First-principles data

TcN [Pm-3m] by PBEsol -> mean density of states in a window of roughly ±0.2 eV centred on EF 0.657 states/eV per atom
BaSnO₂F₂ [R3m] by PBE -> atomic volume 15.2 Å³/atom
Al₃GaO₆ [R3], at 12 GPa by PBEsol -> low-frequency dielectric constant 10.2
HfZrNbN₃ [P3m1], +1.5% uniaxial strain along [0001] by PET-OMAD-S (machine-learned potential) -> energy difference ΔE with respect to the unstrained lattice 2.003 meV per atom, uniaxial tensile stress (negative in compression) 3.683 GPa
SnSi₄CGe₄ [Cm], +1.6% biaxial strain in the (001) plane by PBEsol -> atomic volume 20.1 Å³/atom
YP [Fm-3m] by WC -> mean density of states in a window of roughly ±0.2 eV centred on EF 0.113 states/eV per atom
Ca₃Mg₂ [P4/mbm] by PBE -> Hill-averaged shear modulus GH 8.85 GPa, VRH-averaged elastic modulus E 23.48 GPa, single-crystal elastic constant C11 33.40 GPa, single-crystal elastic constant C12 15.60 GPa, single-crystal elastic constant C13 20.90 GPa, single-crystal elastic constant C33 23.62 GPa
CaAgAs [P-62m] by PBE+D3(BJ) (remark: without LO-TO splitting) -> highest optical phonon frequency at Γ 244 1/cm